At the r2SCAN level, a neutral O-site vacancy (V_O) in cubic CuNi3O in Pm-3m (cell size N_atoms = 40) shows a DOS within ~0.4 eV of E_F of 0.864 states/eV per atom, a spin polarization near the Fermi level of -29.47 %, a total spin magnetic moment of the cell of 5.248 μB and a maximum atom-resolved spin moment of 0.705 μB.
At the PET-OMat-S (machine-learned potential) level, monoclinic NbCs2Br2I4 in C2/m shows a formation energy per atom of -1.23 eV/atom.
At the AM05 level, a (001)-oriented surface of orthorhombic In2NiCa in Cmcm (7.5 Å thin film) shows a vacuum work function of 3.61 eV.
At the r2SCAN level, Ag2GeSiTe4 in Fmm2 shows a formation energy per atom of -0.04 eV/atom.
At the r2SCAN+SOC level, a (001)-oriented surface of orthorhombic Ir3W in Pmmn (9.6 Å thin film) shows a vacuum work function of 5.30 eV.
According to r2SCAN, a (100)-oriented surface of tetragonal SnNi6TeSe in I4mm (5.6 Å thin film) (remark: doubtful: the cells may differ in a second way, such as a distortion that only some of them made, so their differences needn't come from the stated change) has an average nearest-neighbour interatomic distance of 2.391 angstrom, a vertical distance between the film's topmost and bottommost nuclei of 6.670 angstrom and a minimum interatomic distance of 2.280 angstrom.
According to TM, a (100) film of Ca4GeS5 (about 9 Å thick (on the ordered crystal's own axes)) has a calculated band-gap energy of 2.19 eV.
According to optB88-vdW, a (100)-oriented surface of orthorhombic GaPt2Sc2 in Immm (4.2 Å thin film) has a DOS within ~0.2 eV of E_F of 0.824 states/eV per atom.
At the r2SCAN level, tetragonal ScNdGe in I4/mmm shows a total magnetic moment per atom of 1.36 μ_B/atom.
At the optPBE-vdW level, Se incorporated on the O sublattice (Se_O) (next to 1 Ni and 2 W) in monoclinic WNiO4 (1 out of 16) (remark: not the ground state) shows a total spin magnetic moment of the cell of 8 μB and a maximum atom-resolved spin moment of 1.559 μB.
According to HSE06, tetragonal PtNb2 in I4/mcm (remark: doubtful: it includes the strain energy of another functional's geometry) has a formation energy per atom of -0.49 eV/atom.
According to r2SCAN+D3(BJ), monoclinic TaHf3S2TeSe5 in Pm has a calculated band-gap energy of 0.00 eV.